| Compound | Symmetry | Functional | Mass per unit volume [g cm⁻³] | E_hull (compound itself excluded from the hull) [meV per atom] | Cohesive energy per atom [eV per atom] |
|---|---|---|---|---|---|
| potassium fluoroselenite (KSeO2F) | P21/m, no. 11 | r²SCAN+rVV10 | 3.19 | -13 | 3.73 |